DFT results

With r2SCAN meta-GGA, we obtain for MnRu5Si4 [P4/mmm] a volume of 12.6 Å³ per atom.
Calculations on Ta3Fe4Ga [R-3m] with r2SCAN meta-GGA yield a volume of 13.8 Å³ per atom.
With r2SCAN meta-GGA, we obtain for CoIr5Ga6 [Cmmm] a volume of 13.6 Å³ per atom.
With r2SCAN meta-GGA, we obtain for Pu2Al3Ge [R-3m] a volume of 19.8 Å³ per atom.